Crystal & System & Theory & Remark & Elastic constant C$_{44}$ [GPa] & Elastic constant C$_{55}$ [GPa] & Elastic constant C$_{66}$ [GPa] \\
\hline
Mg-doped polar orthorhombic ZrO$_{2}$ (Pca2₁) with Mg on 3.12% of cation sites and charge-compensating vacancies on 1.56% of O sites & biaxially strained (-2%) (001) film, one Zr$_{31}$MgO$_{63}$ special quasi-random supercell, monodomain state, direction 1 the long axis and direction 3 the polar axis, with P measured from fluorite & DFT (PBEsol) & not checked against measurements & 78 & 86 & 126 \\
polar orthorhombic ZrO$_{2}$ (space group 29) with a cation-site Ti fraction of 6.25% & biaxially strained (+1%) (001) film, one Zr$_{30}$Ti$_{2}$O$_{64}$ special quasi-random supercell, monodomain state, direction 1 the long axis and direction 3 the polar axis, with P measured from fluorite & DFT (PBEsol) & not checked against measurements & 75 & 62 & 101 \\
polar orthorhombic (Pca21) ZrO2 with Ge on 6.25% of the cation sites and uncompensated vacancies on 3.12% of the O sites & stress-free, one quasi-random Zr30Ge2O62 cell, single domain, axis 1 the long one and 3 along the polarization as counted from fluorite & DFT (r2SCAN) & not checked against measurements & 78 & 70 & 94 \\
Ni-doped polar orthorhombic ZrO$_{2}$ (Pca2₁) with Ni on 6.25% of cation sites and charge-compensating vacancies on 3.12% of O sites & unstressed, one Zr$_{30}$Ni$_{2}$O$_{62}$ special quasi-random structure, single-domain, long axis labelled 1, positive 3 along the polarization relative to the fluorite parent phase & hybrid DFT (HSE06) & not checked against measurements & 72 & 62 & 88 \\
Gd-doped polar orthorhombic Hf$_{0.5}$Zr$_{0.5}$O$_{2}$ (Pca2₁) with Gd on 6.25% of cation sites and charge-compensating vacancies on 1.56% of O sites & biaxially strained (-2%) (111) film, one Hf$_{15}$Zr$_{15}$Gd$_{2}$O$_{63}$ special quasi-random supercell, monodomain state, direction 1 the long axis and direction 3 the polar axis, with P measured from fluorite & DFT-LDA & not checked against measurements & 86 & 88 & 126 \\
Er-doped polar orthorhombic HfO$_{2}$ (Pca2₁) with Er on 6.25% of cation sites and charge-compensating vacancies on 1.56% of O sites & biaxially strained (+2%) (001) film, one Hf$_{30}$Er$_{2}$O$_{63}$ special quasi-random supercell, monodomain state, direction 1 the long axis and direction 3 the polar axis, with P measured from fluorite & DFT (PBEsol) & not checked against measurements & 80 & 63 & 98 \\
Y-doped polar orthorhombic Hf$_{0.5}$Zr$_{0.5}$O$_{2}$ (Pca2₁) with Y on 6.25% of cation sites and charge-compensating vacancies on 1.56% of O sites & biaxially strained (+3%) (111) film, one Hf$_{15}$Zr$_{15}$Y$_{2}$O$_{63}$ special quasi-random supercell, monodomain state, direction 1 the long axis and direction 3 the polar axis, with P measured from fluorite & DFT-LDA & not checked against measurements & 72 & 44 & 81 \\
polar orthorhombic (Pca21) ZrO2 with Lu on 6.25% of the cation sites and compensating vacancies on 1.56% of the O sites & (111) film at +2% biaxial strain, one quasi-random Zr30Lu2O63 cell, single domain, axis 1 the long one and 3 along the polarization as counted from fluorite & DFT (PBEsol) & not checked against measurements & 69 & 50 & 86 \\
polar orthorhombic (Pca21) ZrO2 with N on 3.12% of the anion sites and F on 3.12% of the anion sites & no applied stress, Zr$_{32}$O$_{60}$N$_{2}$F$_{2}$ model cell, single-domain crystal, axis convention: 1 the longest axis, 3 parallel to P on the fluorite-referenced branch & DFT (r2SCAN) & not checked against measurements & 83 & 82 & 117 \\
Sb-doped polar orthorhombic Hf$_{0.5}$Zr$_{0.5}$O$_{2}$ (Pca2₁) with Sb on 18.8% of cation sites and charge-compensating vacancies on 4.69% of O sites & unstressed, one Hf$_{13}$Zr$_{13}$Sb$_{6}$O$_{61}$ special quasi-random structure, single-domain, long axis labelled 1, positive 3 along the polarization relative to the fluorite parent phase & hybrid DFT (HSE06) & not checked against measurements & 77 & 36 & 90 \\
Hf$_{0.5}$Zr$_{0.5}$O$_{2}$ in the polar orthorhombic Pca2_1 structure with Mo replacing 12.5% of the cations and 6.25% of the cation sites left empty for charge compensation & unstressed, one Zr$_{14}$Hf$_{12}$Mo$_{4}$O$_{64}$ special quasi-random structure, single-domain, long axis labelled 1, positive 3 along the polarization relative to the fluorite parent phase & r2SCAN+rVV10 & not checked against measurements & 59 & 26 & 73 \\
polar o-phase (Pca21) ZrO$_{2}$ containing uncompensated O vacancies at a site concentration of 1.56% & monodomain (001) film under -2% biaxial epitaxial strain, Zr$_{32}$O$_{63}$ cell, long axis along 1, polarization (relative to fluorite) along 3 & DFT (r2SCAN) & not checked against measurements & 89 & 97 & 142 \\
polar orthorhombic (Pca21) Hf0.5Zr0.5O2 with Ge on 6.25% of the cation sites & (001) film at -2% biaxial strain, one quasi-random Hf15Zr15Ge2O64 cell, single domain, axis 1 the long one and 3 along the polarization as counted from fluorite & DFT (r2SCAN) & not checked against measurements & 90 & 84 & 133 \\
polar orthorhombic (Pca21) ZrO2 with Ca on 9.38% of the cation sites and compensating vacancies on 4.69% of the O sites & stress-free, one quasi-random Zr29Ca3O61 cell, single domain, axis 1 the long one and 3 along the polarization as counted from fluorite & hybrid DFT (HSE06) & not checked against measurements; the polar phase is strongly distorted & 50 & 43 & 66 \\
polar orthorhombic (Pca21) ZrO$_{2}$ with Gd on 6.25% of the cation sites and Ta on 6.25% of the cation sites & unstressed, one Zr$_{28}$Gd$_{2}$Ta$_{2}$O$_{64}$ special quasi-random structure, single-domain, long axis labelled 1, positive 3 along the polarization relative to the fluorite parent phase & DFT-LDA & not checked against measurements & 84 & 90 & 127 \\
zirconium-doped Pca2_1 HfO$_{2}$ (75% of cation sites) with the dopants filling neighbouring cation planes perpendicular to the polar c axis successively & no applied stress, Zr$_{24}$Hf$_{8}$O$_{64}$ model cell, single-domain crystal, axis convention: 1 the longest axis, 3 parallel to P on the fluorite-referenced branch & DFT-LDA & not checked against measurements & 89 & 96 & 135 \\
ZrO$_{2}$:(Sc,F) in the polar Pca2₁ phase, 12.5% cation-site Sc and 6.25% anion-site F & unstressed, one Zr$_{28}$Sc$_{4}$O$_{60}$F$_{4}$ special quasi-random structure, single-domain, long axis labelled 1, positive 3 along the polarization relative to the fluorite parent phase & hybrid DFT (HSE06) & not checked against measurements & 84 & 78 & 112 \\
HfO$_{2}$ in the polar orthorhombic Pca2_1 structure with Ta replacing 12.5% of the cations and 3.12% of the cation sites left empty for charge compensation & unstressed, one Hf$_{27}$Ta$_{4}$O$_{64}$ special quasi-random structure, single-domain, long axis labelled 1, positive 3 along the polarization relative to the fluorite parent phase & DFT (PBEsol) & not checked against measurements & 82 & 88 & 126 \\
polar orthorhombic (Pca21) Hf0.25Zr0.75O2 with Ce on 6.25% of the cation sites & stress-free, one quasi-random Zr23Hf7Ce2O64 cell, single domain, axis 1 the long one and 3 along the polarization as counted from fluorite & DFT-LDA & not checked against measurements & 86 & 90 & 126 \\
HfO$_{2}$:(Ta,N) in the polar Pca2₁ phase, 6.25% cation-site Ta and 3.12% anion-site N & unstressed, one Hf$_{30}$Ta$_{2}$O$_{62}$N$_{2}$ special quasi-random structure, single-domain, long axis labelled 1, positive 3 along the polarization relative to the fluorite parent phase & DFT (PBEsol) & not checked against measurements & 91 & 92 & 132 \\
La-doped polar orthorhombic ZrO$_{2}$ (Pca2₁) with La on 12.5% of cation sites and charge-compensating vacancies on 3.12% of O sites & biaxially strained (+2%) (001) film, one Zr$_{28}$La$_{4}$O$_{62}$ special quasi-random supercell, monodomain state, direction 1 the long axis and direction 3 the polar axis, with P measured from fluorite & DFT-LDA & not checked against measurements; the polar phase is strongly distorted & 62 & 49 & 66 \\
polar o-phase (Pca21) Hf$_{0.5}$Zr$_{0.5}$O$_{2}$ containing uncompensated O vacancies at a site concentration of 1.56% & unstressed, one Hf$_{16}$Zr$_{16}$O$_{63}$ special quasi-random structure, single-domain, long axis labelled 1, positive 3 along the polarization relative to the fluorite parent phase & hybrid DFT (HSE06) & not checked against measurements & 94 & 88 & 130 \\
Sc-doped polar orthorhombic ZrO$_{2}$ (Pca2₁) with Sc on 6.25% of cation sites and charge-compensating vacancies on 1.56% of O sites & biaxially strained (+3%) (111) film, one Zr$_{30}$Sc$_{2}$O$_{63}$ special quasi-random supercell, monodomain state, direction 1 the long axis and direction 3 the polar axis, with P measured from fluorite & DFT-LDA & not checked against measurements & 58 & 26 & 60 \\
ZrO$_{2}$:(Al,F) in the polar Pca2₁ phase, 6.25% cation-site Al and 3.12% anion-site F & unstressed, one Zr$_{30}$Al$_{2}$O$_{62}$F$_{2}$ special quasi-random structure, single-domain, long axis labelled 1, positive 3 along the polarization relative to the fluorite parent phase & DFT (r2SCAN) & not checked against measurements & 74 & 61 & 100 \\